compound	system	method	result
third transition state in the aqueous cleavage of the Si-N bond of Si(NH2)(OH)2-NH2 (a cluster model of silicon nitride) by HF with H3O⁺	3 further explicit waters, etchant at 1 mol/L, its parts already together, associative path; at this point: Si-F forms and 3 H transfers	ωB97M-V/SMD//B3LYP-D4	Si-N Wiberg bond order (bond to the leaving group) 0.46; intrinsic atomic orbital charge on the central Si 1.84 e; intrinsic atomic orbital charge on the leaving N -0.76 e; Si-F Wiberg bond order (forming bond) 0.17
the first intermediate in the aqueous cleavage of the Si-N bond of Si(NH2)3-N(SiH3)2 (a cluster model of silicon nitride) by water	3 further explicit waters, in pure water, associative path; at this point: adduct	ωB97M-V/SMD//B3LYP-D4	Si-N Wiberg bond order (bond to the leaving group) 0.65; intrinsic atomic orbital charge on the central Si 1.71 e; intrinsic atomic orbital charge on the leaving N -1.33 e; Si-O Wiberg bond order (new bond) 0.59
first transition state in the aqueous cleavage of the Si-N bond of Si(OH)3-NHSiH3 (a cluster model of silicon nitride) by OH⁻ with N(CH3)4⁺	3 further explicit waters, etchant at 1 mol/L, its parts already together, associative path; at this point: Si-O forms	ωB97M-V/SMD//B3LYP-D4	Si-N Wiberg bond order (bond to the leaving group) 0.75; intrinsic atomic orbital charge on the central Si 1.85 e; intrinsic atomic orbital charge on the leaving N -1.19 e; Si-O Wiberg bond order (forming bond) 0.19
the fourth transition state in the aqueous cleavage of the Si-N bond of Si(NH2)F2-NH2 (a cluster model of silicon nitride) by HF	3 further explicit waters, etchant at 1 mol/L, associative path; at this point: Si-F forms	ωB97M-V/SMD//B3LYP-D4	Si-N Wiberg bond order (bond to the leaving group) 0.49; intrinsic atomic orbital charge on the central Si 1.96 e; intrinsic atomic orbital charge on the leaving N -0.77 e; Si-F Wiberg bond order (forming bond) 0.10
the second transition state in the aqueous cleavage of the Si-N bond of Si(NH2)3-NHSi(CH3)3 (a cluster model of SiCN) by HF	3 further explicit waters, etchant at 1 mol/L, associative path; at this point: H transfer	ωB97M-V/SMD//B3LYP-D4	Si-N Wiberg bond order (bond to the leaving group) 0.59; intrinsic atomic orbital charge on the central Si 1.77 e; intrinsic atomic orbital charge on the leaving N -1.02 e
sixth transition state in the aqueous cleavage of the Si-N bond of Si(NHSiH3)3-NH2 (a cluster model of silicon nitride) by HF with H3PO4	3 further explicit waters, etchant at 1 mol/L, its parts already together, associative path; at this point: Si-N breaks	ωB97M-V/SMD//B3LYP-D4	Si-N Wiberg bond order (bond to the leaving group) 0.10; intrinsic atomic orbital charge on the central Si 1.81 e; intrinsic atomic orbital charge on the leaving N -0.85 e
the third intermediate in the aqueous cleavage of the Si-N bond of Si(NH2)3-N(SiH3)2 (a cluster model of silicon nitride) by HF with H3O⁺	3 further explicit waters, etchant at 1 mol/L, its parts already together, associative path; at this point: adduct	ωB97M-V/SMD//B3LYP-D4	Si-N Wiberg bond order (bond to the leaving group) 0.74; intrinsic atomic orbital charge on the central Si 1.76 e; intrinsic atomic orbital charge on the leaving N -1.34 e; Si-O Wiberg bond order (new bond) 0.81
intermediate in the aqueous cleavage of the Si-N bond of Si(OH)3-NH2 (a cluster model of silicon nitride) by water (helped by acetic acid)	3 further explicit waters, etchant at 1 mol/L, associative path; at this point: adduct	ωB97M-V/SMD//B3LYP-D4	Si-N Wiberg bond order (bond to the leaving group) 0.40; intrinsic atomic orbital charge on the central Si 1.86 e; intrinsic atomic orbital charge on the leaving N -0.76 e